AlFeGe (P4/nmm), [110]–[001] shear strain: +2.25% by PET-OMat-S (machine-learned potential) -> strain energy E<sub>s</sub> 1.348 meV per atom, shear stress σ<sub>s</sub> 1.350 GPa
SnNiLuLi (F-43m), under biaxial strain of +1% in the (001) plane by SevenNet-l3i5 (machine-learned potential) -> strain energy E<sub>s</sub> 1.227 meV per atom, mean in-plane stress σ<sub>∥</sub> (positive = tensile) 1.171 GPa
BaSi<sub>2</sub> (P6/mmm), -3% biaxial strain parallel to (11-20), zero out-of-plane strain by DFT-r2SCAN (remark: doubtful) -> strain energy E<sub>s</sub> 19.43 meV per atom
Al<sub>2</sub>ZnO<sub>4</sub> spinel (Fd-3m), -0.75% strain applied along the [110] axis by mBEEF -> strain energy E<sub>s</sub> 0.494 meV per atom, stress along the uniaxial loading direction (positive for tension) -2.139 GPa
Ga3N2As (P3m1), -2% biaxial strain in the (10-10) plane by PET-MAD-S 1.6 (machine-learned potential) -> strain energy E<sub>s</sub> 8.571 meV per atom, mean in-plane stress σ<sub>∥</sub> (positive = tensile) -4.851 GPa
Ga3AlP2Sb2 (R3m), +2.4% uniaxial strain along [11-20] by CAM-B3LYP+SOC -> strain energy E<sub>s</sub> 5.260 meV per atom, stress along the uniaxial loading direction (positive for tension) 2.791 GPa
2H-AlAgO<sub>2</sub>, [11-20]–[0001] shear strain: +2.25% by DFT-r2SCAN -> strain energy E<sub>s</sub> 0.336 meV per atom, shear stress σ<sub>s</sub> 0.411 GPa
Y<sub>2</sub>GaInN<sub>4</sub> (R3m), +3.6% axial strain along [11-20] at fixed cross-section by DFT-PBEsol -> strain energy E<sub>s</sub> 11.47 meV per atom, stress along the uniaxial loading direction (positive for tension) 6.322 GPa
BaSiP<sub>2</sub>O<sub>8</sub> (C2/m), -1% strain applied along the [010] axis by DFT-r2SCAN -> strain energy E<sub>s</sub> 1.014 meV per atom, stress along the uniaxial loading direction (positive for tension) -2.596 GPa
LaBrI<sub>2</sub> (Cmcm), under biaxial strain of -1.5% in the (010) plane by rVV10 -> strain energy E<sub>s</sub> 3.538 meV per atom, mean in-plane stress σ<sub>∥</sub> (positive = tensile) -1.035 GPa
Li2BaTiO4 (I-42m), -0.75% uniaxial strain along [001] by DFT (LDA) -> strain energy E<sub>s</sub> 0.297 meV per atom, stress along the uniaxial loading direction (positive for tension) -0.900 GPa
Cd3ZnO4 (Pm), +3.6% shear strain between [001] and [010] by DFT-PBEsol -> strain energy E<sub>s</sub> 1.112 meV per atom, shear stress σ<sub>s</sub> 0.671 GPa